Computed values

Nd₂Be₂SiO₇ (space group #113) by r2SCAN => electronic permittivity 3.49, ionic permittivity 6.82, refractive index 1.87, birefringence 0.040, reflectance below the gap 0.092, electronic polarisability 14.7 Å³ per formula unit
Na₃OCl (space group #221) by r2SCAN => formation energy -1.65 eV/atom
chalcopyrite ZnSnAs2 (space group I-42d), holes by r2SCAN with spin–orbit coupling (remark: The undoped crystal's own electrons and holes change the coefficient by 10 μV/K or more up to 10¹⁸ per cm³ at 600 K and up to 10¹⁹ at 900 K, and the second set's often at heavier doping and lower temperature too. Those values, of which some even have their sign reversed, hang on the gap, and on giving electrons and holes the same relaxation time. r2SCAN usually makes a gap too narrow. HSE06 gives these bands a gap of 0.71 eV) => Seebeck coefficient at 300 K (doping 1e+18 per cm³) 429 μV/K, Seebeck coefficient at 300 K (doping 1e+19 per cm³) 240 μV/K, Seebeck coefficient at 300 K (doping 1e+20 per cm³) 98 μV/K, Seebeck coefficient at 300 K (doping 1e+21 per cm³) 39 μV/K
Ru₂SeS₃ (space group #4), mobile electrons by HSE06 with spin–orbit coupling => Seebeck coefficient at 600 K (doping 1e+18 per cm³) -458 μV/K, Seebeck coefficient at 600 K (doping 1e+19 per cm³) -264 μV/K, Seebeck coefficient at 600 K (doping 1e+20 per cm³) -100 μV/K